Calculated properties

SnGe2Si5 (R3m, rhombohedral), neutral Sn vacancy (VSn), 32 atoms/cell | DFT (PBE) | avg. 1NN radial relaxation around the defect (+ outward, − inward): -0.526 Å | maximum change in position of a host atom: 0.705 Å
NaTlO2 (R-3m), neutral Na-on-Tl antisite, 28-atom cell | DFT (PBEsol) | avg. 1NN radial relaxation around the defect (+ outward, − inward): 0.122 Å | maximum change in position of a host atom: 0.131 Å
HfTaNbC3 (I4mm, tetragonal), neutral Hf on the Nb site (HfNb), 30 atoms/cell | DFT (PBE) | avg. 1NN radial relaxation around the defect (+ outward, − inward): 0.020 Å | maximum change in position of a host atom: 0.024 Å
Zn5S3Se2 (Cm, monoclinic), neutral S vacancy (VS) (site 1 of 3), 30 atoms/cell | DFT (PBEsol) | avg. 1NN radial relaxation around the defect (+ outward, − inward): -0.115 Å | maximum change in position of a host atom: 0.697 Å
NbWTe4 (P-6m2, hexagonal), neutral W on the Te site (WTe) (next to 3 W), 24 atoms/cell | rev-vdW-DF2 | avg. 1NN radial relaxation around the defect (+ outward, − inward): -0.280 Å | maximum change in position of a host atom: 0.285 Å
MgAgAs-type LuNiSb, neutral Sb on the Ni site (SbNi), 24 atoms/cell | DFT (r2SCAN) | avg. 1NN radial relaxation around the defect (+ outward, − inward): 0.239 Å | maximum change in position of a host atom: 0.300 Å
WTiSi2 (Imm2, orthorhombic), neutral W vacancy (VW), 32 atoms/cell | DFT (PBE) | avg. 1NN radial relaxation around the defect (+ outward, − inward): -0.075 Å | maximum change in position of a host atom: 0.194 Å
Hf2Ti2CN3 (R-3m), neutral N vacancy (next to 6 Ti), 32-atom cell | DFT (PBE) | avg. 1NN radial relaxation around the defect (+ outward, − inward): 0.104 Å | maximum change in position of a host atom: 0.105 Å
W2MoSi6 (C222), neutral W vacancy, 36-atom cell | DFT (PBE) | avg. 1NN radial relaxation around the defect (+ outward, − inward): -0.081 Å | maximum change in position of a host atom: 0.129 Å
WGe2SiO8 (Immm, orthorhombic), neutral Si on the Ge site (SiGe), 24 atoms/cell | DFT (PBE) | avg. 1NN radial relaxation around the defect (+ outward, − inward): -0.095 Å | maximum change in position of a host atom: 0.148 Å
RbO3Cl (R3m, rhombohedral), neutral Rb vacancy (VRb), 35 atoms/cell | DFT (PBE) | avg. 1NN radial relaxation around the defect (+ outward, − inward): 0.223 Å | maximum change in position of a host atom: 0.288 Å
Mg4Se3Te (P3m1), neutral Te vacancy, 32-atom cell | DFT (PBEsol) | avg. 1NN radial relaxation around the defect (+ outward, − inward): -0.116 Å | maximum change in position of a host atom: 0.944 Å
SrCu2Sb2 (P4/nmm, tetragonal), neutral Cu vacancy (VCu) (4-fold site), 30 atoms/cell | DFT (PBEsol) | avg. 1NN radial relaxation around the defect (+ outward, − inward): -0.018 Å | maximum change in position of a host atom: 0.055 Å
Si4GeSn3 (R3m, rhombohedral), neutral Si on the Ge site (SiGe), 32 atoms/cell | DFT (PBEsol) | avg. 1NN radial relaxation around the defect (+ outward, − inward): -0.041 Å | maximum change in position of a host atom: 0.042 Å
In2GaAlO6 (P-6m2, hexagonal), neutral In vacancy (VIn), 30 atoms/cell | DFT (PBEsol) | avg. 1NN radial relaxation around the defect (+ outward, − inward): 0.241 Å | maximum change in position of a host atom: 0.262 Å
vacancy-ordered double perovskite rubidium hexachlorostannate, neutral Rb vacancy (VRb), 36 atoms/cell | DFT (PBEsol) | avg. 1NN radial relaxation around the defect (+ outward, − inward): 0.066 Å | maximum change in position of a host atom: 0.067 Å
niobium phosphide (NbP) (I4_1md, tetragonal), neutral P vacancy (VP), 36 atoms/cell | DFT (PBE) | avg. 1NN radial relaxation around the defect (+ outward, − inward): 0.011 Å | maximum change in position of a host atom: 0.051 Å
lithium magnesium nitride (LiMgN) (Pnma, orthorhombic), neutral Mg on the Li site (MgLi), 24 atoms/cell | DFT (PBEsol) | avg. 1NN radial relaxation around the defect (+ outward, − inward): 0.042 Å | maximum change in position of a host atom: 0.154 Å
WMoS2Te2 (P-6m2, hexagonal), neutral Te vacancy (VTe), 24 atoms/cell | PBE+D3(BJ) | avg. 1NN radial relaxation around the defect (+ outward, − inward): -0.092 Å | maximum change in position of a host atom: 0.128 Å
ditungsten boride (W2B) (I4/mcm, tetragonal), neutral W vacancy (VW), 24 atoms/cell | DFT (r2SCAN) | avg. 1NN radial relaxation around the defect (+ outward, − inward): -0.036 Å | maximum change in position of a host atom: 0.109 Å
delafossite AgInO2 (R-3m), neutral Ag-on-In antisite, 28-atom cell | DFT (PBE) | avg. 1NN radial relaxation around the defect (+ outward, − inward): 0.034 Å | maximum change in position of a host atom: 0.034 Å
InAl4Sb5 (Cm, monoclinic), neutral Al vacancy (VAl) (site 2 of 4), 30 atoms/cell | DFT (PBE) | avg. 1NN radial relaxation around the defect (+ outward, − inward): -0.219 Å | maximum change in position of a host atom: 0.273 Å
MgZnO2 (P3m1), neutral Zn vacancy (site 3 of 3), 36-atom cell | DFT (PBE) | avg. 1NN radial relaxation around the defect (+ outward, − inward): 0.321 Å | maximum change in position of a host atom: 0.327 Å
ScAl3N4 (Pmm2), neutral N vacancy (next to 3 Al and 1 Sc), 32-atom cell | DFT (PBE) | avg. 1NN radial relaxation around the defect (+ outward, − inward): -0.001 Å | maximum change in position of a host atom: 0.105 Å
MgZn2O3 (R3), neutral O vacancy (site 4 of 4), 24-atom cell | DFT (r2SCAN) | avg. 1NN radial relaxation around the defect (+ outward, − inward): -0.204 Å | maximum change in position of a host atom: 0.255 Å
MgCu4Sn (F-43m, cubic), neutral Sn vacancy (VSn), 24 atoms/cell | DFT (PBEsol) | avg. 1NN radial relaxation around the defect (+ outward, − inward): -0.048 Å | maximum change in position of a host atom: 0.297 Å
Al6Se5S (Cm, monoclinic), neutral Se vacancy (VSe) (site 1 of 5), 36 atoms/cell | PBE+D3(BJ) | avg. 1NN radial relaxation around the defect (+ outward, − inward): -0.303 Å | maximum change in position of a host atom: 0.358 Å
KLaTi2O6 (Amm2), neutral Ti vacancy, 40-atom cell | DFT (PBEsol) | avg. 1NN radial relaxation around the defect (+ outward, − inward): 0.112 Å | maximum change in position of a host atom: 0.292 Å
Ga4PAs2Sb (Pmm2), neutral As vacancy (site 2 of 2), 32-atom cell | DFT (PBEsol) | avg. 1NN radial relaxation around the defect (+ outward, − inward): -0.503 Å | maximum change in position of a host atom: 0.770 Å
Li3AgBe4P4 (I4mm, tetragonal), neutral P vacancy (VP) (site 2 of 3), 24 atoms/cell | DFT (PBE) | avg. 1NN radial relaxation around the defect (+ outward, − inward): 0.005 Å | maximum change in position of a host atom: 0.218 Å
AlB5N3P3 (Cm), neutral N-on-P antisite (site 2 of 3), 36-atom cell | PBE+D3(BJ) | avg. 1NN radial relaxation around the defect (+ outward, − inward): -0.243 Å | maximum change in position of a host atom: 0.355 Å
CsW3O9 (P6/mmm, hexagonal), neutral O vacancy (VO) (4-fold site), 26 atoms/cell | DFT (PBEsol) | avg. 1NN radial relaxation around the defect (+ outward, − inward): 0.458 Å | maximum change in position of a host atom: 0.822 Å